crystal	space group	case	functional	remark	result
In18MoN20	Pmn21	interstitial Cu	DFT (r2SCAN)	may include the filling of a band	binding energy of a single interstitial Cu atom 0.39 eV
WMoO6	P21/c	interstitial Cu	DFT (r2SCAN)	may include the filling of a band	binding energy of a single interstitial Cu atom -0.42 eV
monoclinic Gd2MoO6	-	Cu at an interstitial site	DFT (r2SCAN)	-	binding energy of a single interstitial Cu atom -2.48 eV; effective volume of one added copper atom 10.1 Å³; change in the cell's net magnetic moment due to a single copper interstitial 1 μ_B
monoclinic Li3In17N18	Pm	Cu at an interstitial site	DFT (r2SCAN)	may include the filling of a band	binding energy of a single interstitial Cu atom -0.48 eV
monoclinic Cr2Zr2TiO12	C2/c	Cu at an interstitial site	DFT (r2SCAN)	-	binding energy of a single interstitial Cu atom -0.09 eV; effective volume of one added copper atom -14.3 Å³; change in the cell's net magnetic moment due to a single copper interstitial 1 μ_B
tetragonal Li3Zn4AsS8	P-4	Cu at an interstitial site	DFT (r2SCAN)	may include the filling of a band	binding energy of a single interstitial Cu atom -0.64 eV
tetragonal Hg8GaGe2AsTe16	P-4	Cu at an interstitial site	r²SCAN+rVV10	-	binding energy of a single interstitial Cu atom 0.14 eV; effective volume of one added copper atom 23.3 Å³; change in the cell's net magnetic moment due to a single copper interstitial 0.00 μ_B
orthorhombic In4Se5S	Imma	Cu at an interstitial site	r²SCAN+rVV10	may include the filling of a band	binding energy of a single interstitial Cu atom -0.10 eV
Cd30TiSe32	P-43m	interstitial Cu	r²SCAN+rVV10	may include the filling of a band	binding energy of a single interstitial Cu atom 0.64 eV
monoclinic Tl2Ge2O7	C2/m	Cu at an interstitial site	DFT (r2SCAN)	may include the filling of a band	binding energy of a single interstitial Cu atom -0.77 eV